Computed values

r²SCAN+rVV10 gives the reaction Si2H6(g) → SiH3* + SiH3* (dissociative adsorption; the two halves go to neighbouring atoms of two dimers in one row) at whichever two nearby dimer atoms give the lowest path (bare Ge and bare Ge) on clean Si(001)-2×1 capped by two atomic layers of Ge (2.36 nm² surface cell) (remark: this method missed its lab check on barriers) a surface reaction barrier from the adsorbed reactant, E_act of 0.90 eV, an ETS relative to separated reactants of 0.35 eV, an energy barrier of the reverse step of 2.05 eV and a ΔE‡_overall, largest rise from any state to a subsequent one of 0.90 eV.
HSE06-D3(BJ)//r²SCAN+rVV10 gives the etch step (*O)3SiCl + HF(g) → (*O)3SiF + HCl(g) (HF replacing Cl) on (101) face of low cristobalite (SiO2) bearing 4.9 Cl atoms per nm² (1.63 nm² surface cell) (remark: r2SCAN+rVV10 missed its lab check on barriers) an E(TS) − E(adsorbed reactants) of 1.40 eV, a TS energy relative to isolated reactants of 1.22 eV, a backward activation energy Ea,b (adsorbed products as reference) of 1.84 eV and an overall energy barrier (largest increase from any state to a subsequent one, including desorption) of 1.40 eV.
r²SCAN+rVV10 gives the reaction N (adatom) + Sb (top layer) → N (top layer) + Sb (adatom) (an adatom's exchange into the top layer) on GaSb(110) surface without adsorbates (1.58 nm² surface cell) (remark: not checked against measurements; other bonds change too) a reaction barrier of 0.55 eV and an energy barrier of the reverse step of 0.25 eV.
rev-vdW-DF2//r²SCAN+rVV10 gives the reaction AlMe3 → C3H8Al* + H* (by C-H scission, with the H going to the surface's N; AlMe3 = trimethylaluminium) on bare TiN(100) (1.16 nm² cell) (remark: r2SCAN+rVV10 missed its lab check on barriers) an ETS − EIS, with the adsorbed state as initial state (IS) of 1.45 eV and an ETS relative to the separated reactants of -0.35 eV.